Simulation summary

- tetragonal Mg4CaBa5 in P4/mmm: r2SCAN imaginary part of the interband dielectric function at 0.5 eV 59, imaginary part of the interband dielectric function at 0.75 eV 37, imaginary part of the interband dielectric function at 1 eV 22, imaginary part of the interband dielectric function at 1.25 eV 12, imaginary part of the interband dielectric function at 1.5 eV 9.2, imaginary part of the interband dielectric function at 2 eV 11
- Na2AgNbSe4 in I-42m: r2SCAN+SOC energy separation of the spin-split valence bands 0.00 meV, spin splitting ΔCB 0.00 meV
- Mg4RhPt3 in P4/mmm: r2SCAN partial DOS of Rh 4d states at EF per eV and Rh atom 0.32, partial DOS of Pt 5d states at EF per eV and Pt atom 0.25
- tetragonal AuRh2Y3 in P4/mmm: r2SCAN small-sphere absorption in water over the 400–700 nm range 26 μm²/μm³, small-sphere absorption in water over the 700–1350 nm range 6.5 μm²/μm³
- tetragonal In4AuAg in P4/mmm: r2SCAN ρλ product along the least favorable axis 11.8 ×10⁻¹⁶ Ω m²
- monoclinic InY3O in C2/c: r2SCAN elastic tensor component C11 137 GPa, elastic tensor component C12 37.4 GPa, elastic tensor component C13 23.2 GPa, elastic tensor component C22 120 GPa, elastic tensor component C23 41.0 GPa, elastic tensor component C33 137 GPa
- orthorhombic Au4CaSi in Cmcm: r2SCAN reflectivity at 450 nm 52 %, reflectivity at 550 nm 66 %, reflectivity at 633 nm 69 %, reflectivity at 650 nm 70 %
- triclinic AuFe2RbBr8 in P-1: HSE06 calculated smallest direct band-gap energy Eg,dir 2.34 eV, calculated band gap in the presence of spin-orbit coupling 2.23 eV
- orthorhombic RuGaSr4O8 in Cmmm: HSE06 calculated smallest direct band-gap energy Eg,dir 2.82 eV
- tetragonal TcRb2I5Br in I4mm: r2SCAN+rVV10 mean Bader charge on rubidium atoms 0.86 e, mean Bader charge on technetium atoms 1.10 e, mean Bader charge on iodine atoms -0.45 e, mean Bader charge on bromine atoms -0.55 e
- monoclinic ZrAg2Sr2S5 in C2/m: r2SCAN shifted to the HSE06 gap na(589 nm) 2.70, refractive index along the b axis at 589 nm 2.86, refractive index at 589 nm normal to the ab plane 3.11
- rhombohedral Sc8CO3N3 in R-3m: r2SCAN atomic volume 12 A^3/atom